First-principles data

Q: What does DFT-HSE06 give for Pb incorporated on the In sublattice (Pb_In) in thortveitite-type In2Si2O7 (1 in 6)?
A: The calculated maximum gap around the Fermi energy is 2.211 eV, the calculated HOMO-LUMO energy gap ΔE_HL is 1.080 eV, the total spin magnetic moment of the cell is 1 Bohr magnetons and the highest spin magnetic moment among all atomic sites is 0.232 Bohr magnetons.

Task: estimate the GAM result for WLiNa3O5 (110) [P-1, #2] (8.7 Å film).
Answer: calculated smallest valence-to-conduction band gap at the same k-point 3.457 eV

Task: estimate the DFT-r2SCAN result for Ni substituting for Co in SrCo2C2 [I4/mmm] (1 in 10).
Answer: substitution energy E_sub 0.37 eV

Task: estimate the PET-OMat-S (machine-learned potential) result for the (010) surface of Pt5Cu [Cmmm] (11.6 Å film).
Answer: surface energy σ 1.83 J/m2

Q: What does DFT-PBEsol give for Cu incorporated on the Pd sublattice (Cu_Pd) in Pt2PdSrO6 [Cmmm, #65] (1 in 4)?
A: The substitution energy E_sub is 0.11 eV.

Task: estimate the DFT-r2SCAN result for InCo2Hf2 (100) [P4/mbm, #127] (3.5 Å film).
Answer: work function φ 3.44 eV

Q: What does PET-OMat-S (machine-learned potential) give for Ga2Co3Fe [P4/mmm, #123]?
A: The c44 is 107.3 GPa, the Poisson's ratio (Hill) is 0.319, the polycrystalline longitudinal sound velocity is 5.570 km s⁻¹, the isotropic aggregate V_S is 2.870 km s⁻¹ and the Debye temperature from elastic wave velocities is 419.5 K.

Q: What does PET-MAD-S 1.6 (machine-learned potential) give for ScYN2 [C2/m, #12]?
A: The G_H is 132.6 GPa, the Young's modulus (Voigt–Reuss–Hill average) is 312.3 GPa, the Poisson's ratio (Hill) is 0.177, the polycrystalline longitudinal sound velocity is 8.108 km s⁻¹, the isotropic aggregate V_S is 5.077 km s⁻¹ and the Debye temperature from elastic wave velocities is 706.9 K.